## monoclinic Na5AuBr2Cl2 (C2/m)
HSE results
average bond length from Cl to its 6 closest atoms: 2.879 Å
average bond length from Br to its 6 closest atoms: 2.965 Å

## monoclinic Na5AuCl4 (C2/m)
HSE results
average bond length from Cl to its 6 closest atoms: 2.845 Å

## monoclinic Na4Ag2ICl5 (C2/m)
GGA-PBEsol results
average bond length from Cl to its 6 closest atoms: 2.809 Å
average bond length from I to its 6 closest atoms: 2.985 Å